Calculated properties

We ran LDA on a Bi dopant on a Hg site (Bi$_{Hg}$) in stannite Cu$_2$HgSiTe$_4$ (1 out of 5) (remark: doubtful: it includes the strain energy of another functional's geometry) and found that its substitution energy is 1.3 eV.